Computed values

With PBEsol ΔSCF on r²SCAN+rVV10 geometries, we obtain for a surface Ru atom (bonded to H, 6 Al and 4 Ru; 0.1 Å above the adsorbate-free surface's top heavy atom; one of 2 alike) beside intact adsorbed GaEt3 on pristine RuAl (110) facet (coverage 1.00 × 10¹⁴ cm⁻²) (remark: its lab check passed, but had no case like this; partly dissociated, with a bond stretched by over 18%; its calibration, in a metal, may not carry over; at best metastable, as a reacted form is lower) an EB(Ru 3d5/2) (EF = 0, calibrated to one experimental line) of 278.60 eV. Calculations on a surface Ru atom (bonded to H and 9 Ru, and to C of the adsorbate; level with the adsorbate-free surface's top heavy atom; one of 3 alike) beside reacted (benzene)(1,3-cyclohexadiene)ruthenium (split into C12H13Ru (on Ru) and H (on Ru)) on bare Ru(0001) slab (coverage 0.99 × 10¹⁴ cm⁻²) with PBEsol ΔSCF on r²SCAN+rVV10 geometries (remark: its lab check passed, but had no case like this; other products may be lower) yield an EB(Ru 3d5/2) (EF = 0, calibrated to one experimental line) of 279.78 eV and a ΔEB(Ru 3d5/2) relative to the substrate line of -0.21 eV. Calculations on a Ru atom (bonded to 7 C, and to 4 Mo of the surface) of intact adsorbed (2,4-dimethylpentadienyl)(ethylcyclopentadienyl)ruthenium on bare Mo(110) slab (coverage 0.89 × 10¹⁴ cm⁻²) with r²SCAN ΔSCF on r²SCAN+rVV10 geometries (remark: its lab check passed, but had no case like this; partly dissociated, with a bond stretched by over 18%; its calibration, in a metal, may not carry over; less sure for a transition metal in a compound) yield an EB(Ru 3d5/2) (EF = 0, calibrated to one experimental line) of 279.76 eV. With r²SCAN ΔSCF on r²SCAN+rVV10 geometries, we obtain for a Ru atom (bonded to 10 C) of intact adsorbed (2,4-dimethylpentadienyl)(ethylcyclopentadienyl)ruthenium on hydroxylated monoclinic HfO2(-111), with 2.3 terminal OH and 2.3 bridging OH per nm² (coverage 0.76 per nm²) (remark: its lab check passed, but had no case like this; its calibration, in a metal, may not carry over; less sure for a transition metal in a compound) a BE(Ru 3d5/2) relative to E_vac of the surface prior to adsorption (single-line experimental calibration) of 285.62 eV. With RPBE ΔSCF on r²SCAN+rVV10 geometries, we obtain for a Ru atom (bonded to 6 C, and to 3 Ir of the surface) of intact adsorbed RuCp2 on bare Ir(111) slab (coverage 0.98 × 10¹⁴ cm⁻²) (remark: its lab check passed, but had no case like this; partly dissociated, with a bond stretched by over 18%; its calibration, in a metal, may not carry over; at best metastable, as a reacted form is lower; less sure for a transition metal in a compound) an EB(Ru 3d5/2) (EF = 0, calibrated to one experimental line) of 279.79 eV. Calculations on a Ru atom (in C8H10O2Ru; bonded to 6 C, and to W of the surface) of the adsorbed product of the step Ru(dmbd)(CO)3 → Ru(dmbd)(CO)2* + CO* (dmbd = 2,3-dimethylbutadiene) on bare W(110) (coverage 0.88 per nm²) with RPBE ΔSCF on r²SCAN+rVV10 geometries (remark: its lab check passed, but had no case like this; its calibration, in a metal, may not carry over; the product may have lower forms; less sure for a transition metal in a compound) yield an EB(Ru 3d5/2) (EF = 0, calibrated to one experimental line) of 279.93 eV.